First-principles data

| formula | system | method | remark | pseudocubic short-axis length [Å] | intermediate pseudocubic lattice parameter [Å] | longest pseudocubic lattice parameter [Å] |
|---|---|---|---|---|---|---|
| tetragonal Hf$_{0.5}$Zr$_{0.5}$O$_{2}$ in P42/nmc with Al at 6.25% and Ti at 3.12% of the cation sites and O vacancies at 1.56% of the O sites for charge neutrality | stress-free, one quasi-random Zr15Hf14Al2TiO63 cell | r2SCAN+rVV10 | not checked against measurements; the tetragonal cell is distorted, and is tetragonal only on average | 5.052 | 5.059 | 5.194 |